With rev-vdW-DF2, we obtain for the Co(CO)4 adsorbate on the Al/Co-terminated CoAl(110) facet (remark: some starts fell apart, so it may be short-lived) a shortest bond from adsorbate Co to surface Co of 2.48 Å, a shortest Co–Al bond length between adsorbate and surface of 2.67 Å, a shortest C–Co bond length between adsorbate and surface of 1.82 Å, a max. Co-C bond length (adsorbate) of 2.01 Å and a max. C-O bond length (adsorbate) of 1.19 Å. With rev-vdW-DF2, we obtain for Co(CH2CHCH) adsorbed on the Co (0001) facet a shortest bond from adsorbate Co to surface Co of 2.23 Å, a shortest C–Co bond length between adsorbate and surface of 2.02 Å, a Co-C bond length of the adsorbed species of 2.10 Å, a max. C-H bond length (adsorbate) of 1.14 Å and a longest C–C bond in the adsorbed species of 1.45 Å.